YCo2Ge2 in I4/mmm; HSE; density of states within about 0.2 eV of the Fermi level 0.238 states/eV per atom
Zr4BN3 in Pm-3m; OFR2; density of states within about 0.2 eV of the Fermi level 0.315 states/eV per atom
NiAgIn4 in P4/mmm; rev-vdW-DF2; density of states within about 0.2 eV of the Fermi level 0.395 states/eV per atom
CuSnSb in P3m1; LDA; density of states within about 0.2 eV of the Fermi level 0.419 states/eV per atom; mean Fermi velocity 10.32 10⁵ m/s